With rev-vdW-DF2, we obtain for AlIr₃ (Pm3̄m) an enthalpy of formation of -0.29 eV per atom.